DFT results

[HSE06] alpha-Al₂O₃, pair made of a N substitutional on O and a F substitutional on O, charge +1, spin 1/2, about C1 symmetry, nucleus: O with 4 Al at 1.85 to 2.02 Å, 2.64 Å from the atom with the most spin: isotropic part of the ¹⁷O hyperfine tensor = -14.0 MHz, anisotropic part b of the ¹⁷O hyperfine interaction (A∥ = a_iso + 2b) = -6.73 MHz, ¹⁷O nuclear quadrupole coupling e²Qq/h = 2.49 MHz, asymmetry of the EFG tensor = 0.56, spin-up minus spin-down electron count in the atom's Voronoi cell = 0.038 electrons, site-projected net spin of s character (PAW sphere) = 0.002 electrons
[r²SCAN+rVV10] bare Ru(0001) surface, loss peak (mostly the C-H stretch of CH3 bonded to N; the highest in wavenumber of 3 such) in the infrared difference spectrum (after less before, reacting groups only, field normal to the surface, 20 cm-1 line width) of the step NMe2* → MeN=CH2* + H* (earlier: NMe2 is adsorbed alone), 1.0 nm² supercell (remark: not checked against measurements; the product may have lower forms): IR intensity loss per cell (equivalent single line of the same peak height) = 52 km/mol
[HSE06 on r²SCAN geometries] amorphous InGaZnO_x (In/Ga/Zn molar ratio 2/1/2), In atom (bonded to 4 O at 2.03 to 2.18 Å), undefected host, quenched structure no. 6 (remark: such values missed their lab check, which had only other elements; a learned potential made the glass): ¹¹⁵In quadrupolar coupling constant C_Q = 251 MHz
[PBEsol on HSE06 geometries] 4H-SiC, Ir substitutional on Si, 4H polytype, charge -1, spin 1, on the hexagonal site of Si, about Cs symmetry, nucleus: C with 3 Si at 1.84 to 1.85 Å and 1 Ir at 2.04 Å, 2.04 Å from the atom with the most spin (remark: the ground state is unsure): A_iso(¹³C) = 2.40 MHz, axial component b of the carbon-13 hyperfine tensor (A∥ = a + 2b) = 5.38 MHz, spin-up minus spin-down electron count in the atom's Voronoi cell = 0.160 electrons
[r2SCAN] GaSb (space group F4̄3m, cubic), V_Ga defect at the 90° Shockley partial with Ga core, Burgers vector 1/6⟨112⟩, line along ⟨110⟩, glide plane (111), core structure: glide set, with the double-period reconstruction, one defect per 17.3 Å of line (remark: this method missed its lab check in Si; includes the potential of a charged line, which depends on the cell): E_b to the dislocation (E_b > 0 attractive), E_F − E_VBM = 0.07 eV = 1.23 eV, E_b to the dislocation (E_b > 0 attractive), E_F − E_VBM = 0.37 eV = 0.59 eV
[r2SCAN] In-Ga-O in the amorphous phase (In:Ga at. ratio 1:1), O atom (bonded to 3 In and 1 Ga at 1.88 to 2.35 Å), undefected host, quenched structure no. 6 (remark: such values missed their lab check; a learned potential made the glass): ¹⁷O quadrupolar coupling constant C_Q = 2.37 MHz, asymmetry η_Q of the quadrupole coupling tensor = 0.39
[r2SCAN] ScAl (space group Pm-3m), interstitial He, most stable site, He next to 2 Sc (remark: rough, from a coarse k-mesh): V_rel = 9.2 Å3
[r²SCAN-D4/SMD//B3LYP-D4] Mo–O bond scission in MoO₂(OH)-OMoO₂OH, a molecular model of MoO₃, via acidic hydrolysis with H₃O⁺ in water, 1 M etchant, +3 explicit H2O, hydrolytic cleavage (remark: this method missed its lab check; the change with temperature is unreliable; the metal has fewer neighbors than in many solids, so may react far more easily than its film; the metal may hold too few waters; ωB97M-V's barriers on metals are below measured ones; forms with a further bridge, which can be much lower, were left out): per-bond log10 TST rate (rate in s⁻¹) for 1 M etchant at T = 80 °C = 3.0, per-bond log10 TST rate (rate in s⁻¹) for 1 M etchant at T = 160 °C = 2.8
[r²SCAN+rVV10] α-cristobalite SiO2(101) with 4.9 single silanols per nm², band of the O-H stretch of OH bonded to Zr (the 2nd highest in wavenumber of 3 such; one mode per cell) at the reacting site before the step Zr-O-H* + HfCl4 → Zr-O-HfCl3* + HCl (earlier: ZrCl4 binds at O-H and loses Cl as HCl, then H2O replaces the grafted group's Cl with OH, releasing HCl (three times)), 1.6 nm² cell (remark: such values missed their lab check in r2SCAN+rVV10): harmonic vibrational wavenumber ν̃ = 3841 1/cm, Morse-corrected vibrational frequency = 3655 1/cm, harmonic wavenumber ν̃ of the deuterated analogue (D instead of H) = 2797 1/cm
[RPBE on rescaled r²SCAN geometries] W₂C (space group P3̄1m, trigonal), V_C–F complex, energetically preferred C site, F adjacent to 6 W and 1 C, includes forming the vacancy, F₂ gas as the fluorine source, removed atom going to pure carbon (remark: not checked against measurements): solution energy without ZPE correction = 0.68 eV, E_sol incl. r2SCAN ZPE = 0.71 eV
[HSE06 on r²SCAN geometries] amorphous In-Zn oxide (In:Zn = 1:3), O atom (bonded to 2 In and 2 Zn; 3.05 Å from the defect) at an O vacancy (charge +2; the missing O was bonded to 4 Zn; nearest metals Zn at 2.2 Å, Zn at 2.4 Å, Zn at 2.5 Å, Zn at 2.8 Å and Zn at 3.5 Å) (remark: such values missed their lab check; a learned potential made the glass): ¹⁷O quadrupolar coupling constant C_Q = 2.93 MHz
[r²SCAN + transition-state theory] substitutional Cl at the O site in a-InGaZnO with In:Ga:Zn = 1:3:6, avg. over sites (remark: a learned potential made the glass; not checked against measurements; a lower hop is often missed; one hop doesn't show how mobile it is): decimal logarithm of the per-second rate for Cl hopping to another site over the lowest barrier, charge +1, at 100 °C = -2.7, decimal logarithm of the per-second rate for Cl hopping to another site over the lowest barrier, charge +1, at 250 °C = 1.8, decimal logarithm of the per-second rate for Cl hopping to another site over the lowest barrier, charge +1, at 400 °C = 4.4
[rev-vdW-DF2] clean (110) facet of rutile SnO₂, band of the antisymmetric Sn-O stretch of O bonded to Mo and three Sn (mixed with the Sn-O stretch of O bonded to Mo and Sn; the lower in wavenumber of 2 such; one mode per cell) at the reacting site after the step MoO2Cl2 → MoO2Cl* + Cl*, 1.3 nm² supercell (remark: such values missed their lab check in r2SCAN+rVV10; the product may have lower forms): harmonic vibrational wavenumber ν̃ = 515 1/cm
[r2SCAN] B1 MgO, pair made of a F substitutional on O and a B substitutional on Mg, charge +2, Cs symmetry, atom: the defect's B, with 3 O and 3 Mg as neighbours: largest eigenvalue of the on-site force-constant matrix (all other atoms held fixed) = 42.6 eV/Å², intermediate principal value of the onsite force-constant tensor Φ_ii (all other atoms clamped) = 40.8 eV/Å², lowest eigenvalue of the single-atom Hessian (all other atoms frozen) = 17.5 eV/Å²
[rev-vdW-DF2] reaction MoH2Cp2* + H* → MoH2(Cp)* + CpH* on Mo/Si-terminated tetragonal MoSi2(110) (remark: this method puts whole depositions too far uphill): reaction energy with each species adsorbed separately = -0.67 eV
[HSE06-D3(BJ)//r²SCAN+rVV10] otherwise clean Si(001)-2×1, reaction Al(CH3)2* → AlCH3* + CH3* (decomposition of an adsorbed fragment; the group's CH3 moves to a surface Si atom that is three or more bonds from its site, and its Al atom bonds to a surface Si atom that is two bonds from its site) at the two atoms of one dimer (Si-Al(CH3)2 and Si-CH3), 2.36 nm² cell (remark: r2SCAN+rVV10 missed its lab check on barriers; a state with two lone dangling bonds may have a lower, spin-polarized form; the reference surface relaxed to a lower form): E_a = 0.24 eV, energy barrier of the reverse step = 1.18 eV
[DD-PBE0 on HSE06 geometries] cubic Y2O3 (space group Ia-3), Ni on Y's site, charge -1, spin 1, on the Y site with 6 O at a mean 2.28 Å, about S6 symmetry, nucleus: Ni with 6 O at 2.24 Å, part of the defect and with the most spin: spin-up minus spin-down electron count in the atom's Voronoi cell = 1.784 electrons
[ωB97X-D3(BJ)] gaseous CH3Si(CH3)2SiClF2: electric dipole magnitude = 3.38 D
[HSE06 on r²SCAN+rVV10 geometries] Hf₀.₅Zr₀.₅O₂ in the antipolar Pbca structure, dual-substituted on the cation sublattice with 3.12% Ge and 3.12% Ce, stress-free, Hf₁₅Zr₁₅GeCeO₆₄ SQS supercell, one configuration (remark: not checked against measurements): HOMO energy relative to the polar Pca2_1 phase, anion-aligned = 0.03 eV, CBO with respect to the polar Pca21 phase, aligned at the anions = 0.11 eV
[LC-ωPBE-D3(BJ)/SMD//B3LYP-D4] aqueous oxidation of the Si-As bond of SiF3-AsH2 (a cluster model of arsenic-doped silicon) by HO2⁻, 1 M etchant, +3 explicit H2O, multi-step oxidation (remark: this method missed its lab check): relative Gibbs energy of the pre-reactive complex (25 °C, separated reactants as zero) = 22.0 kJ/mol, G_rel of the intermediate (adduct, 25 °C, separated reactants as reference) = -48.4 kJ/mol, Gibbs free energy of TS2 (As–O bond formation, Si–As and O–O bond cleavage, H transfer) relative to the separated reactants at 25 °C = 17.4 kJ/mol, ΔG_PC relative to isolated reactants (T = 25 °C) = -445.7 kJ/mol
[r²SCAN with a full core hole] amorphous Ga-Zn oxide (Ga:Zn = 1:5), O atom (of a hydroxyl; neighbours Zn at 1.98 Å (which has 4 O), Zn at 2.02 Å (4 O), Zn at 2.03 Å (4 O); H at 1.008 Å; 1.01 Å from the defect) at interstitial H (charge +1; as a hydroxyl; nearest metals Zn at 2.4 Å, Zn at 2.5 Å, Zn at 2.5 Å, Zn at 2.6 Å and Zn at 2.6 Å) (remark: such values missed their lab check; a learned potential made the glass): shift in the O K-edge absorption threshold with respect to the same atom without the defect = 2.12 eV, O K-edge absorption centroid shift relative to the same atom without the defect = 0.96 eV
[r²SCAN+rVV10] P42/nmc tetragonal modification of Hf₀.₅Zr₀.₅O₂, on a (101) polar-phase template at 0% epitaxial strain, in its own energetically favored orientation, one Hf₁₆Zr₁₆O₆₄ quasirandom configuration: average bond length of Hf = 2.138 Å
[r²SCAN on HSE06 geometries] hexagonal BN, pair made of a Be substitutional on B and antisite B on the N sublattice, at the measured lattice, charge 0, spin 1/2, about Cs symmetry, nucleus: N with 3 B at 1.45 to 1.47 Å, 2.51 Å from the atom with the most spin, mean of 2 alike: spin-up minus spin-down electron count in the atom's Voronoi cell = 0.017 electrons
[LAK on r²SCAN geometries] amorphous Ga-Zn oxide (Ga:Zn = 2:1), H atom (of a hydroxyl; nearest O at 0.980 and 1.97 Å; its O has Ga at 1.88 Å (which has 4 O), Zn at 2.02 Å (4 O)) at interstitial H (charge +1; as a hydroxyl; nearest metals Ga at 2.4 Å, Zn at 2.4 Å, Ga at 2.6 Å, Ga at 3.1 Å and Ga at 3.3 Å) (remark: such values missed their lab check, which had only other elements; a learned potential made the glass): C_Q (e²qQ/h) of ²H = 0.249 MHz, asymmetry η_Q of the quadrupole coupling tensor = 0.04
[DD-r²SCAN] zinc-blende CdTe (space group F4̄3m, cubic), Mo substitutional on Cd, N↑ − N↓ equivalent to 2 μB at q = +2 and 3 μB at q = +1 (remark: such values missed their lab check): vertical photoluminescence energy for electron capture at charge +2 = 0.91 eV, Franck-Condon photoionization energy for electron release from charge +1 = 1.64 eV, E_em for hole capture at q = +1 (vertical, if radiative) = 0.16 eV, vertical excitation energy from the VBM to the defect level, initial charge state +2 = 0.89 eV
[r2SCAN] α-quartz GeO₂, pair made of an Y substitutional on Ge and a P substitutional on Ge, charge 0, C1 symmetry, local vibrational mode: the 8th highest of 9, mostly of atoms other than the defect's P, in a phonon gap (remark: its lab check passed, but had no case like this): change in harmonic vibrational frequency on ¹⁸O labelling of one ¹⁶O lying 1.49 Å from the P of the defect = -9.6 1/cm
[PBEsol] hexagonal La₂O₃ (space group P3̄m1, trigonal), interstitial Ca diffusion, path: the lowest for long-range travel within one plane, charge +2 (remark: not checked against measurements): ΔP_min, lowest principal value of the transition-state elastic dipole tensor less the orientational average of the ground-state one (P > 0 for expansion) = -0.8 eV, ΔP_2 (ΔP_1 ≤ ΔP_2 ≤ ΔP_3), principal values of the saddle-point elastic dipole minus the orientation-averaged ground-state dipole, positive = expansive = 1.4 eV, ΔP_max, largest principal elastic dipole of the transition state after subtracting the orientation-averaged ground-state dipole (positive for dilatation of the crystal) = 23.3 eV
[r²SCAN+rVV10] Sc single atom on a free-standing 1H-WSe₂ monolayer with a single O-for-Se substitution in the top Se layer, landing site when arriving from above: Q_B(Sc) = 1.51 e, Hirshfeld moment on Sc = 0.41 Bohr magnetons, net spin magnetization = 1 Bohr magnetons, r_min(Sc–O) = 1.87 Å, r_min(Sc–Se) = 2.67 Å, r_min(Sc–W) = 2.75 Å
[DD-RSH-CAM] rhombohedral Bi2Te3 (space group R-3m), Ag on Bi's site: d_NN(Ag–Te) at q = -2 = 2.79 Å, off-center distance of the Ag dopant, charge state -2 = 0.82 Å
[HISS] vacant O site near the interface of SiO₂ on the (110) surface of Si₀.₇₅Ge₀.₂₅ strained to Si, 0.1 Å into the Si0.75Ge0.25 from interface 1, total charge 0, reaction: Si-Si + H2 → Si-H + H-Si (remark: one path at one site in one model; not checked against measurements): energy of the initial state with respect to the neutral site plus free H₂ = 0.09 eV, E_TS − E(site⁰) − E(H₂, gas) = 2.42 eV, final-state energy on the reaction path, measured from the unreacted neutral site and isolated H₂ = -0.27 eV
[r2SCAN] V_Ga near the interface of Al₂SiO₅ with the (0001) face of GaN, 3.5 Å inside GaN from its Ga-polar (0001) interface with Al₂SiO₅ (interface 1), bonded to 4 N (remark: one site in one model; the same calculation in HSE06 missed its lab check): effective U for charge state -1 = 0.36 eV, effective U for charge state -2 = 0.52 eV
[r²SCAN+rVV10 + harmonic transition-state theory on rescaled rev-vdW-DF2 geometries and vibrations] outward diffusion of O at the Sc-terminated ScSi(010) surface, axes c < a < b, 1.7 O atoms/nm², from its most stable site 2.15 to 4.3 Å deep to that up to 2.15 Å deep (remark: not checked against measurements; run without spin, though it may be magnetic): log₁₀ k (T = 200 °C, k in s⁻¹) = 0.7, log₁₀ k (T = 300 °C, k in s⁻¹) = 2.8, log₁₀ k (T = 400 °C, k in s⁻¹) = 4.3